First-principles data

| Compound | Case | Method | Remark | Result |
|---|---|---|---|---|
| reaction CO* → C* + O* on N-terminated ε-TaN(10-11) | - | harmonic transition-state theory on rev-vdW-DF2 | this method missed its lab check on barriers | log10(kf/s⁻¹) at 200 °C 5.7; log10(kf/s⁻¹) at 300 °C 7.0; log10(kf/s⁻¹) at 400 °C 7.9; log₁₀(k_−1/s⁻¹), reverse step, per site with θ = 1 for each reacting adsorbate, T = 300 °C -4.8; log10 of the probability of reaction per surface impingement from the gas at 300 °C 0.0 |
| reaction of adsorbed cyclo[C(C(C)(CH2))CCHC(CH3)(O)CHCH] with adsorbed O to adsorbed cyclo[C(C(C)(CH2))CCC(CH3)(O)CHCH] and OH on Ru(10-11) | - | harmonic transition-state theory on r2SCAN+rVV10//rev-vdW-DF2 | the same calculation in rev-vdW-DF2 missed its lab check on barriers; the barrier may be too low, as DFT didn't follow the whole path | log10 of the forward reaction rate per site in s⁻¹ at unit coverages and 200 °C -4.2; log10 of the forward reaction rate per site in s⁻¹ at unit coverages and 300 °C -1.2; log10 of the forward reaction rate per site in s⁻¹ at unit coverages and 400 °C 1.0; log₁₀(k_−1/s⁻¹), reverse step, per site with θ = 1 for each reacting adsorbate, T = 300 °C 2.4 |
| elementary step MoOBr4* + * → MoBr4* + O* on tetragonal MoSi2(112) with Si termination | - | harmonic transition-state theory on r2SCAN+rVV10//rev-vdW-DF2 | the same calculation in rev-vdW-DF2 missed its lab check on barriers; the surface itself rearranges; a lower path, on which other bonds change too, may exist; only an estimate, as no saddle converged | log10(kf/s⁻¹) at 200 °C 8.9; log10(kf/s⁻¹) at 300 °C 9.5; log10(kf/s⁻¹) at 400 °C 9.9 |
| the reaction CH3* → CH2* + H* on Ni/Si-terminated NiSi(111) | - | harmonic transition-state theory on rev-vdW-DF2 | this method missed its lab check on barriers | log10(kf/s⁻¹) at 200 °C -2.2; log10(kf/s⁻¹) at 300 °C 0.3; log10(kf/s⁻¹) at 400 °C 2.1; log₁₀(k_−1/s⁻¹), reverse step, per site with θ = 1 for each reacting adsorbate, T = 300 °C 2.2 |
| fragmentation of adsorbed COOH into CO and OH adspecies on Si-terminated TiSi2(111), Strukturbericht C54 | - | harmonic transition-state theory on r2SCAN+rVV10//rev-vdW-DF2 | the same calculation in rev-vdW-DF2 missed its lab check on barriers | log10(kf/s⁻¹) at 200 °C 6.3; log10(kf/s⁻¹) at 300 °C 7.7; log10(kf/s⁻¹) at 400 °C 8.6; log₁₀(k_−1/s⁻¹), reverse step, per site with θ = 1 for each reacting adsorbate, T = 300 °C -4.6 |
| CH3C(O)CHCHCHC* + O* → CH2C(O)CHCHCHC* + OH* step on the (211) surface of Rh | - | harmonic transition-state theory on r2SCAN+rVV10//rev-vdW-DF2 | the same calculation in rev-vdW-DF2 missed its lab check on barriers; the barrier may be too low, as DFT didn't follow the whole path; the slab's lower magnetic state isn't used | log10 of the forward reaction rate per site in s⁻¹ at unit coverages and 200 °C -0.1; log10 of the forward reaction rate per site in s⁻¹ at unit coverages and 300 °C 2.1; log10 of the forward reaction rate per site in s⁻¹ at unit coverages and 400 °C 3.6; log₁₀(k_−1/s⁻¹), reverse step, per site with θ = 1 for each reacting adsorbate, T = 300 °C 0.2 |
| Al(CH3)3Br_ad → Al(CH3)3_ad + Br_ad on Al-terminated γ-TiAl (110) | - | harmonic transition-state theory on optB88-vdW//rev-vdW-DF2 | the same calculation in rev-vdW-DF2 missed its lab check on barriers; only an estimate, as no saddle converged | log10(kf/s⁻¹) at 200 °C 9.2; log10(kf/s⁻¹) at 300 °C 9.9; log10(kf/s⁻¹) at 400 °C 10.4; log₁₀(k_−1/s⁻¹), reverse step, per site with θ = 1 for each reacting adsorbate, T = 300 °C 9.1 |
| dissociation of adsorbed AlHCl2 into adsorbed AlHCl and Cl on the Al/Ni-terminated NiAl(110) surface | - | harmonic transition-state theory on RPBE//rev-vdW-DF2 | no saddle was found on the path | log10(kf/s⁻¹) at 200 °C 7.5; log10(kf/s⁻¹) at 300 °C 8.7; log10(kf/s⁻¹) at 400 °C 9.5; log₁₀(k_−1/s⁻¹), reverse step, per site with θ = 1 for each reacting adsorbate, T = 300 °C 12.9; log10 of the probability of reaction per surface impingement from the gas at 300 °C 0.0 |
| CH3NCH_ad → CH3N_ad + CH_ad on ZrSi2(021) (Si-term., c < a < b) | - | harmonic transition-state theory on r2SCAN+rVV10//rev-vdW-DF2 | the same calculation in rev-vdW-DF2 missed its lab check on barriers | log10(kf/s⁻¹) at 200 °C 2.5; log10(kf/s⁻¹) at 300 °C 4.3; log10(kf/s⁻¹) at 400 °C 5.6; log₁₀(k_−1/s⁻¹), reverse step, per site with θ = 1 for each reacting adsorbate, T = 300 °C -5.7 |
| splitting of CCHCC* into co-products CHC* and C2* on the (0001) face of cobalt | - | harmonic transition-state theory on r2SCAN+rVV10//rev-vdW-DF2 | the same calculation in rev-vdW-DF2 missed its lab check on barriers; its magnetic state may differ from rev-vdW-DF2's | log10(kf/s⁻¹) at 200 °C 1.2; log10(kf/s⁻¹) at 300 °C 3.4; log10(kf/s⁻¹) at 400 °C 4.9; log₁₀(k_−1/s⁻¹), reverse step, per site with θ = 1 for each reacting adsorbate, T = 300 °C 3.3 |
| CH3CHCH_ads → CH3CCH_ads + H_ads on silicon-terminated TaSi2(10-12) | - | harmonic transition-state theory on r2SCAN+rVV10//rev-vdW-DF2 | the same calculation in rev-vdW-DF2 missed its lab check on barriers | log10(kf/s⁻¹) at 200 °C 5.8; log10(kf/s⁻¹) at 300 °C 6.9; log10(kf/s⁻¹) at 400 °C 7.7; log₁₀(k_−1/s⁻¹), reverse step, per site with θ = 1 for each reacting adsorbate, T = 300 °C 5.4 |
| the reaction CHNH* → CH* + NH* on Al/Rh-terminated RhAl(110) | - | harmonic transition-state theory on r2SCAN+rVV10//rev-vdW-DF2 | the same calculation in rev-vdW-DF2 missed its lab check on barriers | log10(kf/s⁻¹) at 200 °C -1.9; log10(kf/s⁻¹) at 300 °C 0.7; log10(kf/s⁻¹) at 400 °C 2.6; log₁₀(k_−1/s⁻¹), reverse step, per site with θ = 1 for each reacting adsorbate, T = 300 °C 1.1 |
| splitting of Mo(CH2CHCH2)2* into co-products Mo(CH2CHCH2)* and CH2CHCH2* on the (110) face of molybdenum | - | harmonic transition-state theory on RPBE//rev-vdW-DF2 | - | log10(kf/s⁻¹) at 200 °C 3.9; log10(kf/s⁻¹) at 300 °C 5.6; log10(kf/s⁻¹) at 400 °C 6.7; log₁₀(k_−1/s⁻¹), reverse step, per site with θ = 1 for each reacting adsorbate, T = 300 °C 7.2 |
| the reaction Al(CH3CH(CH2)CH3)(Me-amd)* → Al(Me-amd)* + CH3CH(CH2)CH3* on Al/Ir-terminated IrAl(110) | Me-amd: N,N'-dimethylacetamidinate | harmonic transition-state theory on rev-vdW-DF2 | this method missed its lab check on barriers | log10(kf/s⁻¹) at 200 °C 4.1; log10(kf/s⁻¹) at 300 °C 5.8; log10(kf/s⁻¹) at 400 °C 7.0; log₁₀(k_−1/s⁻¹), reverse step, per site with θ = 1 for each reacting adsorbate, T = 300 °C 3.3 |
| reaction AlCpCl2* → AlCl2* + (Cp)* on Al/Sc-terminated Al3Sc(111) | - | harmonic transition-state theory on RPBE//rev-vdW-DF2 | the surface itself rearranges; no saddle, as the path falls straight to the products | log10(kf/s⁻¹) at 200 °C 12.6; log10(kf/s⁻¹) at 300 °C 12.5; log10(kf/s⁻¹) at 400 °C 12.4; log₁₀(k_−1/s⁻¹), reverse step, per site with θ = 1 for each reacting adsorbate, T = 300 °C 6.1; log10 of the probability of reaction per surface impingement from the gas at 300 °C -0.2 |
| the reaction O3* → O2* + O* on Ir(111) precovered with 1.2 (MeCp) per nm² | 1.61 nm² cell | harmonic transition-state theory on r2SCAN+rVV10//rev-vdW-DF2 | the same calculation in rev-vdW-DF2 missed its lab check on clean surfaces' barriers; an adsorbed state may be short-lived; it may split as it lands; no saddle, as the path falls straight to the products | log10(kf/s⁻¹) at 200 °C 12.5; log10(kf/s⁻¹) at 300 °C 12.4; log10(kf/s⁻¹) at 400 °C 12.3 |
| reaction Ni(CH3CH(CH3)NC(CH3)NC(CH3)CH3)* → Ni* + CH3CH(CH3)NC(CH3)NC(CH3)CH3* on Ni-terminated δ-Ni2Si(100) (axes b < a < c) | - | harmonic transition-state theory on RPBE//rev-vdW-DF2 | - | log10(kf/s⁻¹) at 200 °C 8.5; log10(kf/s⁻¹) at 300 °C 9.2; log10(kf/s⁻¹) at 400 °C 9.7; log₁₀(k_−1/s⁻¹), reverse step, per site with θ = 1 for each reacting adsorbate, T = 300 °C 10.4 |
| H* + Ti(CH3)F3* → CH4* + TiF3* on Al-terminated Al3Ti(110) | - | harmonic transition-state theory on optB88-vdW//rev-vdW-DF2 | the same calculation in rev-vdW-DF2 missed its lab check on barriers | log10 of the forward reaction rate per site in s⁻¹ at unit coverages and 200 °C 4.0; log10 of the forward reaction rate per site in s⁻¹ at unit coverages and 300 °C 5.7; log10 of the forward reaction rate per site in s⁻¹ at unit coverages and 400 °C 6.9; log₁₀(k_−1/s⁻¹), reverse step, per site with θ = 1 for each reacting adsorbate, T = 300 °C 4.3 |
| dissociation of adsorbed Ti(NH3)F into adsorbed Ti(NH2)F and H on the N/Ti-terminated TiN(100) surface | - | harmonic transition-state theory on r2SCAN+rVV10//rev-vdW-DF2 | the same calculation in rev-vdW-DF2 missed its lab check on barriers | log10(kf/s⁻¹) at 200 °C 9.3; log10(kf/s⁻¹) at 300 °C 9.7; log10(kf/s⁻¹) at 400 °C 10.1; log₁₀(k_−1/s⁻¹), reverse step, per site with θ = 1 for each reacting adsorbate, T = 300 °C -0.5 |
| CH3CHCHC(ads) → CH2CHCHC(ads) + H(ads) on Al-terminated θ-phase CuAl2(001) | - | harmonic transition-state theory on RPBE//rev-vdW-DF2 | - | log10(kf/s⁻¹) at 200 °C 1.8; log10(kf/s⁻¹) at 300 °C 3.8; log10(kf/s⁻¹) at 400 °C 5.2; log₁₀(k_−1/s⁻¹), reverse step, per site with θ = 1 for each reacting adsorbate, T = 300 °C 5.6 |
| SiBr2Cl2_ads → SiBrCl2_ads + Br_ads on silicon-terminated NbSi2(10-12) | - | harmonic transition-state theory on r2SCAN+rVV10//rev-vdW-DF2 | the same calculation in rev-vdW-DF2 missed its lab check on barriers | log10(kf/s⁻¹) at 200 °C 8.4; log10(kf/s⁻¹) at 300 °C 9.1; log10(kf/s⁻¹) at 400 °C 9.7; log₁₀(k_−1/s⁻¹), reverse step, per site with θ = 1 for each reacting adsorbate, T = 300 °C -3.3; log10 of the probability of reaction per surface impingement from the gas at 300 °C -4.1 |
| reaction MoH2Cp2* → MoHCp2* + H* on Si-terminated Mo3Si(110) | - | harmonic transition-state theory on r2SCAN+rVV10//rev-vdW-DF2 | the same calculation in rev-vdW-DF2 missed its lab check on barriers | log10(kf/s⁻¹) at 200 °C 10.0; log10(kf/s⁻¹) at 300 °C 10.7; log10(kf/s⁻¹) at 400 °C 11.2; log₁₀(k_−1/s⁻¹), reverse step, per site with θ = 1 for each reacting adsorbate, T = 300 °C 9.4; log10 of the probability of reaction per surface impingement from the gas at 300 °C 0.0 |
| the reaction MoO2(NH2)Cl* → MoO2(NH2)* + Cl* on Mo/N-terminated β-Mo2N(001) | - | harmonic transition-state theory on r2SCAN+rVV10//rev-vdW-DF2 | the same calculation in rev-vdW-DF2 missed its lab check on barriers; the program warned about an electronic state | log10(kf/s⁻¹) at 200 °C 8.1; log10(kf/s⁻¹) at 300 °C 9.1; log10(kf/s⁻¹) at 400 °C 9.7; log₁₀(k_−1/s⁻¹), reverse step, per site with θ = 1 for each reacting adsorbate, T = 300 °C 13.0 |
| HI* dissociation into H* + I* over Si-terminated PtSi(011) (axis order b < a < c) | - | harmonic transition-state theory on rev-vdW-DF2 | this method missed its lab check on barriers; the saddle is mainly another motion than the bond's breaking | log10(kf/s⁻¹) at 200 °C 12.1; log10(kf/s⁻¹) at 300 °C 12.0; log10(kf/s⁻¹) at 400 °C 11.9; log₁₀(k_−1/s⁻¹), reverse step, per site with θ = 1 for each reacting adsorbate, T = 300 °C -3.8; log10 of the probability of reaction per surface impingement from the gas at 300 °C -0.4 |
| surface reaction cyclo[CH(O)CHCHCHCHCHCHCH](ads) → cyclo[CHCHCHCHCHCHCHCH](ads) + O(ads) on Cu(111) | - | harmonic transition-state theory on optB88-vdW//rev-vdW-DF2 | the same calculation in rev-vdW-DF2 missed its lab check on barriers | log10(kf/s⁻¹) at 200 °C 11.2; log10(kf/s⁻¹) at 300 °C 11.6; log10(kf/s⁻¹) at 400 °C 11.9; log₁₀(k_−1/s⁻¹), reverse step, per site with θ = 1 for each reacting adsorbate, T = 300 °C 5.5 |
| *Al(C2H5)Br2 → *AlBr2 + *C2H5 on the Al-terminated (110) facet of Al3Ta | - | harmonic transition-state theory on rev-vdW-DF2 | this method missed its lab check on barriers; the saddle is mainly another motion than the bond's breaking | log10(kf/s⁻¹) at 200 °C 5.8; log10(kf/s⁻¹) at 300 °C 6.9; log10(kf/s⁻¹) at 400 °C 7.6; log₁₀(k_−1/s⁻¹), reverse step, per site with θ = 1 for each reacting adsorbate, T = 300 °C 10.9; log10 of the probability of reaction per surface impingement from the gas at 300 °C 0.0 |
| AlH2(CH3)(a) → AlH2(a) + CH3(a), CoAl(110), Al/Co termination | - | harmonic transition-state theory on rev-vdW-DF2 | this method missed its lab check on barriers; no saddle, as the path falls straight to the products | log10(kf/s⁻¹) at 200 °C -0.1; log10(kf/s⁻¹) at 300 °C 1.9; log10(kf/s⁻¹) at 400 °C 3.3; log₁₀(k_−1/s⁻¹), reverse step, per site with θ = 1 for each reacting adsorbate, T = 300 °C 8.4; log10 of the probability of reaction per surface impingement from the gas at 300 °C 0.0 |